We ran PET-OMat-S (machine-learned potential) on SbNbSe4 [C2/m] (remark: doubtful: it includes the strain energy of another functional's geometry) and found that its formation enthalpy is -0.48 eV atom⁻¹.

We ran HSEsol on the (010) face of InAl2P2As [Cm, monoclinic] (6.0 Å thin film) and found that its ionisation energy is 5.91 eV.

We ran DFT (r2SCAN) on Sn substituting for Zn in ZnTe [P6422] (1 in 12) and found that its substitutional energy is 1.19 eV.

When Ru6Cu2IrCo6 [Cm, monoclinic] is calculated with PET-OMat-S (machine-learned potential) (remark: not the ground state), the bulk elastic modulus is 198 GPa.

When a neutral K vacancy in K2Po [Fm-3m] (24-atom cell) is calculated with DFT-PBEsol, the theoretical maximum gap around the Fermi energy is 1.613 eV and the theoretical gap between the highest occupied and lowest unoccupied levels is 0.000 eV.

We ran hybrid DFT (HSE06) on a (100) slab of Ti2C (dititanium carbide) (about 10 Å thick, with tantalum in place of the outermost titanium) and found that its N(E) within ~0.2 eV of E_F is 0.405 states/eV per atom.

When the (110) face of MgRh2Si [Fm-3m, cubic] (10.5 Å thin film) is calculated with MACE-MPA-0 (machine-learned potential), the surface energy γ is 1.36 J/m².

We ran SevenNet-l3i5+D3(BJ) (machine-learned potential) on vanadium replacing Ga in chalcopyrite CGSe (substituted fraction x = 1/8) and found that its substitutional energy is 0.89 eV.

When ordered AlP0.8Sb0.2 [I-4, tetragonal] is calculated with DFT (r2SCAN), the atomic volume is 22.1 Å³/atom.

We ran hybrid DFT (HSE06) on La2RhSn4 [Amm2, orthorhombic] (remark: doubtful: it includes the strain energy of another functional's geometry) and found that its formation enthalpy is -0.85 eV atom⁻¹.

When the (11-20) face of ScCu4P2 [R-3m, rhombohedral] (9.8 Å thin film) is calculated with HSEsol, the theoretical E_gap is 0.00 eV.

We ran DFT-PBEsol on Se substituting for Te (site 2 of 2) in CaAl2Te4 [Cccm] (1 in 16) and found that its substitutional energy is -0.66 eV.

We ran TM on RbMgSb [P4/nmm, tetragonal] (remark: doubtful: it includes the strain energy of another functional's geometry) and found that its formation enthalpy is -0.59 eV atom⁻¹.

We ran DFT-PBEsol on MoPt6Ni5 [Immm] (remark: without LO-TO splitting) and found that its ω_max(Γ) is 248 cm^-1.

When Mg4Ir2GeSi [P-6m2] is calculated with r2SCAN+SOC, the N(E) within ~0.4 eV of E_F is 0.278 states/eV per atom.

We ran r2SCAN+D3(BJ)+SOC on CuAlTe2 (copper aluminium ditelluride) [Pm, monoclinic] and found that its atomic volume is 26.2 Å³/atom.

We ran DFT (LDA) on Fe3Pd4Ni [C2/m] and found that its N(E) within ~0.4 eV of E_F is 0.900 states/eV per atom, its spin polarization near E_F is -58.89 % and its largest atomic spin magnetic moment is 3.034 Bohr magnetons.

We ran DFT (r2SCAN) on C_N (site 2 of 6) in HfTi7Al2N6 [P3m1, trigonal] (16.7% C doping) and found that its a is 3.019 Å, its lattice constant c is 23.66 Å, its doped-site bond distance d_avg, averaged over the 6 nearest neighbours is 2.110 Å and its ΔV_atom/V_atom is 1.010 %.

When the (101) surface of W5Mo4 [I4/mmm] (11.9 Å film) is calculated with EAM (force field), the surface energy γ is 2.85 J/m².

We ran DFT (r2SCAN) on a neutral H interstitial in KAg3CdC6N6 [P312] (34-atom cell) (remark: doubtful: it relaxed to a cell whose proportions differ from the given one's by over 8%) and found that its total magnetization of the cell is 1 Bohr magnetons and its largest atomic spin magnetic moment is 0.230 Bohr magnetons.

We ran HISS on ZrSc7Pt4Zn2 [R-3m, rhombohedral] (dopants on mutually distant sites) (remark: doubtful: it includes the strain energy of another functional's geometry) and found that its E_int of the pair (< 0 for attraction) is -0.025 eV.

When a neutral N vacancy (site 1 of 3) in Hf5ZrC3N3 [P3m1] (36-atom cell) is calculated with EV93, the N(E) within ~0.4 eV of E_F is 0.234 states/eV per atom.

We ran optB86b-vdW on neutral V_Sb (site 2 of 6) in In3Ga4AsSb6 [P1, triclinic] (28-atom simulation cell, with respect to the elemental phases) (remark: doubtful: it includes the strain energy of another functional's geometry) and found that its defect formation energy is 1.78 eV.

We ran DFT-PBEsol on Sr2YCu3O6 [P4/mmm, tetragonal] and found that its atomic volume is 13.5 Å³/atom.